{"compound": "the reactant complex of the gas-phase abstraction Ir(Me-amd)(CO)2 + OH → Ir(CH3NC(CH3)NCH2)(CO)2 + H2O", "system": "doublet; Me-amd: N,N'-dimethylacetamidinate", "method": "r2SCAN-D4//ωB97X-D3(BJ)", "remark": "not checked against measurements", "enthalpy minus the summed enthalpies of the isolated reactants, all at 298 K [kJ/mol]": -136.0}
{"compound": "the reactant complex of the gas-phase ligand exchange MoOF4 + Al(N(CH3)2)3 → MoO(N(CH3)2)F3 + Al(N(CH3)2)2F", "system": "singlet", "method": "ωB97M-V//ωB97X-D3(BJ)", "remark": "not checked against measurements", "enthalpy minus the summed enthalpies of the isolated reactants, all at 298 K [kJ/mol]": -98.3}
{"compound": "prereaction complex for gas-phase formation of BBr2OOH and HBr from BBr3 and H2O2 by protonolysis", "system": "S = 0", "method": "r2SCAN-D4//ωB97X-D3(BJ)", "remark": "not checked against measurements", "enthalpy minus the summed enthalpies of the isolated reactants, all at 298 K [kJ/mol]": -37.4}
{"compound": "reactant complex (RC) of the oxidative addition RuCl2(CO)2(g) + H2O(g) → RuH(OH)Cl2(CO)2(g)", "system": "S = 0", "method": "r2SCAN-D4//ωB97X-D3(BJ)", "remark": "not checked against measurements", "enthalpy minus the summed enthalpies of the isolated reactants, all at 298 K [kJ/mol]": -105.3}
{"compound": "pre-reaction complex of the gas-phase protonolysis Nb(N(CH3)2)5 + HCOOH → Nb(N(CH3)2)4(HCOO) + HN(CH3)2", "system": "S = 0", "method": "r2SCAN-D4//ωB97X-D3(BJ)", "remark": "not checked against measurements", "enthalpy minus the summed enthalpies of the isolated reactants, all at 298 K [kJ/mol]": -46.6}
{"compound": "the reactant complex of the gas-phase abstraction IrCl(CO)3 + CH3 → Ir(CO)3 + CH3Cl", "system": "doublet", "method": "ωB97M-V//ωB97X-D3(BJ)", "remark": "not checked against measurements; strong spin-orbit coupling is left out", "enthalpy minus the summed enthalpies of the isolated reactants, all at 298 K [kJ/mol]": -78.5}
{"compound": "the product complex of the gas-phase abstraction Pt(CH3)2(cod) + O → Pt(CH2)(CH3)(cod) + OH", "system": "triplet; cod: 1,5-cyclooctadiene", "method": "PW6B95-D3(BJ)//ωB97X-D3(BJ)", "remark": "not checked against measurements", "enthalpy minus the summed enthalpies of the isolated reactants, all at 298 K [kJ/mol]": -89.4}
{"compound": "reactant complex of the gas-phase ligand exchange PtH2(MeCp)(CH3) + BH3 → PtH3(MeCp) + BH2CH3", "system": "S = 0", "method": "r2SCAN-D4//ωB97X-D3(BJ)", "remark": "not checked against measurements", "enthalpy minus the summed enthalpies of the isolated reactants, all at 298 K [kJ/mol]": -53.8}
{"compound": "reactant complex of the gas-phase oxidative addition NbCp(CO)3 + H2O → NbHCp(OH)(CO)3", "system": "S = 0", "method": "PBE0-D3(BJ)//ωB97X-D3(BJ)", "remark": "not checked against measurements", "enthalpy minus the summed enthalpies of the isolated reactants, all at 298 K [kJ/mol]": -76.9}
{"compound": "intermediate of the gas-phase ligand exchange PtH(CH3)(cod) + AlH3 → PtH2(cod) + AlH2(CH3)", "system": "singlet, with both the old and the new bonds; cod: 1,5-cyclooctadiene", "method": "PBE0-D3(BJ)//ωB97X-D3(BJ)", "remark": "not checked against measurements", "enthalpy minus the summed enthalpies of the isolated reactants, all at 298 K [kJ/mol]": -106.8}
{"compound": "pre-reaction complex of the gas-phase protolysis IrCl3 + CH3CH(CH3)OH → Ir(CH3CH(CH3)O)Cl2 + HCl", "system": "spin multiplicity 3", "method": "r2SCAN-D4//ωB97X-D3(BJ)", "remark": "not checked against measurements; strong spin-orbit coupling is left out", "enthalpy minus the summed enthalpies of the isolated reactants, all at 298 K [kJ/mol]": -128.7}
{"compound": "the reactant complex of the gas-phase protolysis RhClI2 + HI → RhI3 + HCl", "system": "singlet", "method": "ωB97M-V//ωB97X-D3(BJ)", "remark": "not checked against measurements; a ground state's spin is unsure", "enthalpy minus the summed enthalpies of the isolated reactants, all at 298 K [kJ/mol]": -46.3}